First-principles data

| Compound | Symmetry | System | Functional | Remark | Result | observed |
|---|---|---|---|---|---|---|
| α-Al₂O₃ | - | complex of a Zn dopant on an Al site and a Ge dopant on an Al site, charge-state-specific ground-state geometry | HSE06 | the supercell may bias an open shell's anisotropy; its two charges lie on unlike sites or axes; not checked against measurements | (+1/0) charge transition level above the VBM at -1.5% hydrostatic volume change 0.464 eV; (+1/0) charge transition level above the VBM at +1.5% hydrostatic volume change 0.446 eV; (+1/0) charge transition level above the VBM at -2% biaxial strain in the (001) plane 0.452 eV; (+1/0) charge transition level above the VBM at +2% biaxial strain in the (001) plane 0.268 eV; CTL (+1/0) from the valence band edge at -1% strain, [100] uniaxial loading, most favourable orientation 0.472 eV; CTL (+1/0) from the valence band edge at +1% strain, [100] uniaxial loading, most favourable orientation 0.443 eV | - |
| Ge(100)-(2×1) slab with one OH at the same end of every dimer in a row and one H at the opposite end | - | surface Ge atom (bonded to H and 3 Ge; 1.6 Å below the adsorbate-free surface's top heavy atom) beside reacted SiHCl3 (split into Cl3HOSi (with OH from the slab, with no bond to the surface) and H (on Ge)), at a coverage of 0.78/nm² | r2SCAN ΔSCF on r2SCAN+rVV10 geometries | its lab check passed, but had no case like this; a 3p hole stands in for the 3d one; other products may be lower | Ge 3d5/2 core ionization energy (relative to the vacuum level of the surface with no adsorbate, calibrated using one experimental peak) 33.98 eV; E_B(Ge 3d5/2) − E_B(substrate Ge 3d5/2) 0.13 eV; initial-state contribution to the Ge 3d5/2 core-level shift relative to the substrate peak -0.05 eV; screening component of the substrate-referenced germanium 3d5/2 binding-energy shift 0.18 eV | - |
| Si(100)-(2×1) with H-saturated dimers (1 H on each dimer Si) | - | one impact of a neutral 15 eV Ar atom, θ_i = 0°, aim point 0.1 Å off the centre of the largest gap between the top atoms, impact parameters 1.91 Å to Si (1.2 Å below the top) and 0.15 Å to Si (2.5 Å below the top), T = 0 K, at the instant of maximum force on the projectile | RPBE on r2SCAN geometries | not checked against measurements; one trajectory, not a mean | potential energy relative to the slab at rest and the projectile at infinity 9.82 eV | - |
| H_i near the a-HfO₂/a-Al₂O₃ interface | - | 1.0 Å from interface 1 in a-Al₂O₃, bonded to 1 O for q = +1 and to 1 Al + 1 Hf for q = -1 | HISS | one site in one model; the H stays a proton, with its electrons on the stack's own atoms; the same calculation in HSE06 missed its lab check | effective correlation energy U_eff at charge state 0 -2.55 eV | - |
| a-InGaZnO (In:Ga:Zn = 1:4:1) | - | O atom (neighbours Ga at 1.91 Å (which has 5 O), Zn at 1.92 Å (4 O), In at 2.44 Å (6 O)), defect-free, melt-quenched sample 3, broadened by 1 eV, energy scale aligned to the experimental peak of ZnO | r2SCAN with a full core hole | not checked against measurements; a learned potential made the glass | O K-edge absorption cross section at the 1st of 4 peaks 1.21 Mb; O K-edge XAS intensity at the top of peak 2 of 4 (as a cross section) 0.65 Mb; peak absorption cross section σ_peak at the oxygen K edge (3rd peak out of 4) 0.61 Mb; σ_abs at the 4th of 4 O K-edge maxima 0.47 Mb | - |
| Nb3/Co(0001) | - | putative global minimum, unreacted with the surface | RPBE | the same calculation in r2SCAN+rVV10 missed its lab check | E_b = [n E_adatom/slab − E_cluster/slab − (n − 1) E_slab]/n 0.14 eV; detachment energy of one atom to an isolated adatom 0.47 eV; per-atom energy with the bulk metal as zero 1.00 eV; per-atom atomization energy of the supported cluster, to free atoms and the bare surface 5.38 eV | - |
| clean copper (100) surface | - | ordered monolayer of the phosphonic acid C11H23O3P (R-PO(OH)2 → RPO3H* + ½ H2, R = undec-10-enyl), 1-molecule cell, 3.94 molecules/nm² | rev-vdW-DF2 | not checked against measurements | per-molecule reaction energy ΔE_r (from the uncoated surface and gaseous reactant, ΔE_r < 0 favorable) -2.45 eV; ΔE_rxn per unit area (vs uncoated surface + gas, negative if exothermic) -9.7 eV/nm²; substrate work function before coating 4.82 eV | - |
| cleavage of the Si–N bond by H₃PO₄ in water for the SiF₃-NHCH₃ cluster model of SiCN | - | plus 3 explicit H2O, etchant conc. 1 M, proceeding associatively | r2SCAN-D4/SMD//B3LYP-D4 | this method missed its lab check; no saddle was found, so a constrained structure stands in for it | Gibbs free energy change at 25 °C from the separated reactants to transition state 1 (Si-O bond-forming step) 26.7 kJ mol⁻¹ | - |
| SnSSe (Se-Sn-S from the bottom) on ZrS₂ bilayer with the top layer displaced halfway from the AbC AcB toward the AbC BaC stacking | - | stacking listed bottom to top, anions in uppercase, layers strained to a common in-plane lattice constant | rev-vdW-DF2 | not checked against measurements | electrostatic potential jump from the vacuum below to the vacuum above -252.8 mV | - |
| cerium-doped c-SrTiO₃ (Pm-3m) (Ce on 12.5% of Ti sites, 2.1×10²¹ Ce atoms per cm³) | - | periodically repeated neutral dopants, lattice constants fixed at the undoped r2SCAN values, no SOC | LAK on r2SCAN geometries | not checked against measurements; forms that distort the whole host were lower | number of free charge carriers in the host bands per impurity atom 0.00 | - |
| low-density amorphous InGaZnO₄ (5.24 g/cm³) | - | O atom (neighbours Ga at 1.93 Å (which has 5 O), Ga at 1.97 Å (4 O), Zn at 2.05 Å (5 O), In at 2.19 Å (5 O)), defect-free, melt-quenched sample 1, broadened by 1 eV, energy scale aligned to the experimental peak of ZnO | LAK with a full core hole on r2SCAN geometries | such values missed their lab check; a learned potential made the glass | O K-edge absorption onset at a cross section of 0.25 Mb 532.37 eV; absorption-weighted mean photon energy ⟨E⟩ at the O K edge from 528 to 548 eV 538.92 eV; oxygen K-edge absorption peak energy (1st of 2 peaks) 533.9 eV; energy position of oxygen K-edge XANES peak 2 of 2 539.8 eV | - |
| breaking of the silicon-silicon bond in SiH(SiH₃)₂-SiH₃ (a molecular model of silicon) by the OH⁻ ion in water | - | plus 2 explicit H2O, etchant conc. 1 M, proceeding associatively | ωB97M-V/SMD//B3LYP-D4 | this method missed its lab check | ΔE_el(separated reactants → reactant complex) -19.8 kJ mol⁻¹; electronic energy ΔE of the first TS (formation of the silicon-oxygen bond) with the isolated reactants as zero -20.4 kJ mol⁻¹; electronic energy ΔE of the first intermediate (an adduct) with the separated reactants as zero -35.1 kJ mol⁻¹; electronic energy change from the separated reactants to the second transition state, in which the Si–Si bond is cleaved -1.2 kJ mol⁻¹; electronic energy of IM2 (bond cleaved, new group attached to the centre) with respect to the isolated reactants -20.9 kJ mol⁻¹; electronic energy ΔE of the third TS (transfer of H) measured from the isolated reactants -8.7 kJ mol⁻¹ | - |
| 1L Al₂SeTe₂ (α-In₂Se₃ prototype, bottom→top Te-Al-Se-Al-Te) | - | in a form that is polar, but stacked as AbBaC, on the polar form's lattice | LDA | not checked against measurements; the gap closes away from the polar form, so it's sensitive to the k-mesh | ΔE_tot w.r.t. the polar polymorph 18.88 meV per 5-atom cell | - |
| an intermediate of the gas-phase oxidative addition Ru(acac)2(CO) + HI → RuH(acac)2I(CO) | - | singlet, with both the old and the new bonds; acac: acetylacetonate | PW6B95-D3(BJ)//ωB97X-D3(BJ) | not checked against measurements | enthalpy change from the free reactants at 298 K -35.9 kJ mol⁻¹ | - |
| hydrolysis of SiF₃–N(CH₃)SiH₃ (a cluster mimicking SiCN) at the Si–N bond promoted by H₃PO₄(aq) | - | plus 3 explicit H2O, etchant conc. 1 M, proceeding associatively | r2SCAN-D4/SMD//B3LYP-D4 | this method missed its lab check; the change with temperature is unreliable; ωB97M-V's Si-N barriers are far below those from measured etch rates | log10 of the reaction rate per bond in 1/s from the Eyring equation at 80 °C with 1 M etchant 5.9; log10 of the reaction rate per bond in 1/s from the Eyring equation at 160 °C with 1 M etchant 6.0 | - |
| wurtzite ZnO | P63mc | N on O's site, charge +1, 2 unpaired electrons, no free-carrier scattering, 1e20 defects/cm³, averaged over directions | r2SCAN + T-matrix and Boltzmann transport | this method missed its lab check on dopants that give free carriers; the defect's scattering is probably a little low; leaves out scattering by the defect's spin or reorientation; sensitive to a small gap between the defect's levels | phonon heat conductivity at a temperature of 200 K 50.2 W m-1 K-1; phonon heat conductivity at a temperature of 400 K 25.7 W m-1 K-1; phonon heat conductivity at a temperature of 600 K 16.7 W m-1 K-1 | - |
| V_O near the orthorhombic Hf₀.₅Zr₀.₅O₂(100)/amorphous Al₂O₃ interface | - | distance to interface 2 = 1.9 Å, in a-Al₂O₃, Al coordination number 3 | HSE06 | one site in one model; not converged with the cell's size; a lower structure may be missing; this method missed its lab check; includes rebonding | configuration-coordinate difference ΔQ between the +2 and 0 charge states 17.5 amu^½ Å | - |
| a single Os adatom on Pt(111) | - | - | r2SCAN+rVV10 | - | shortest distance to an Pt atom at the transition state of the lowest-barrier hop 2.40 Å; adatom height at the transition state of the easiest hop, relative to the clean surface's outermost atom 1.71 Å; Bader charge at the saddle point of the lowest-barrier hop 0.41 e; abs(m_s) of the adatom from Hirshfeld partitioning, saddle point of the lowest-barrier hop 2.80 μ_B | - |
| hexagonal La₂O₃ | P3̄m1 | complex of a Zr dopant on a La site and a F dopant on an O site, charge 0, on the O site with 6 La at 2.73 Å, atom: O with 1 Zr at 2.13 Å and 4 La at 2.72 to 2.77 Å, 2.1 Å from the defect | r2SCAN ΔSCF | such values missed their lab check | oxygen 1s core-electron binding energy minus its value at the same site in the defect-free lattice 0.45 eV; ΔE_B(O 1s) relative to the perfect-crystal O site average 0.18 eV; initial-state contribution to the O 1s core-level shift relative to the same site in the perfect crystal 0.40 eV; final-state relaxation contribution to the O 1s BE shift from the perfect-lattice value at the same site 0.05 eV | - |
| W | Im-3m | (901) surface, unreconstructed, vicinal to (100) | RPBE on rescaled PBEsol geometries | not checked against measurements | E_surf 3.8 J/m^2 | W (Im-3m): mean surface energy = 2.9 J/m² (crystal-vapor) |
| F atom adsorbed on Ir(111) at an O precoverage of 5.8 nm⁻² | - | surface cell area 1.03 nm² | r2SCAN+rVV10//rev-vdW-DF2 | the same calculation in rev-vdW-DF2 missed its lab check on clean surfaces | ΔE_ads (negative for stable adsorption) -3.60 eV; change in E_ads with respect to the pristine surface (positive = less strongly bound) -0.08 eV | - |
| Mo | Im-3m | Mg-C pair (Mg on Mo's site and interstitial C), 108-site supercell, 3.50 Å apart, sharing 2 host neighbours, C beside 6 Mo | r²SCAN | - | change in relaxation volume upon pair formation 0.0 Å^3; max. displacement of a matrix atom 0.39 Å; q_Bader(Mg) 1.51 e; shortest Mg-Mo interatomic distance 2.78 Å; offset Δr(Mg) from the lattice site 0.02 Å; q_Bader(C) -1.50 e | - |
| gas-phase dissociation GeCl3(hfac)⁺ → GeCl3⁺ + hfac | - | hfac: hexafluoroacetylacetonato | ωB97M-V//ωB97X-D3(BJ) | not checked against measurements | dissociation energy (T = 0 K) 1.61 eV | - |
| Mo((CH3)3CN)2(N(CH3)2)2 adsorbed on Si-terminated tetragonal MoSi2(112) precovered with 3.6 I per nm² | - | 1.65 nm² cell | rev-vdW-DF2 | - | Bader charge on the adsorbate (net) -0.41 e; change in work function due to adsorption -1.34 eV; wavenumber of the stiffest harmonic adsorbate mode 3079 cm-1 | - |